Calculated properties

1. GaAs (gallium arsenide), Ga_As–Te_As center, charge 0, spin 1/2, about Cs symmetry, nucleus: As with 4 Ga at 2.46 to 2.47 Å, 3.99 Å from the atom with the most spin: DD-PBE0 on HSE06 geometries (remark: the isotropic part lacks core polarization) isotropic hyperfine coupling to arsenic-75 45.9 MHz, ⁷⁵As anisotropic hyperfine constant b (A∥ = a + 2b) 22.9 MHz